{"compound": "Ce₄ThN₅H₄", "space_group": "I4̄, No. 82", "method": "r2SCAN", "distance to the next valence band of its spin [eV]": 1.35, "distance to the valence top of the other spin [eV]": 1.38}
{"compound": "BiAuO₂", "space_group": "C2/m, No. 12", "method": "r²SCAN shifted to the HSE06 gap with spin–orbit coupling", "refractive index at long wavelengths": 2.52, "electronic permittivity": 6.36, "refractive index at 589 nm": 2.75, "birefringence at long wavelengths": 0.169, "birefringence at 589 nm": 0.238, "onset of direct absorption at 1 per μm [eV]": 2.29}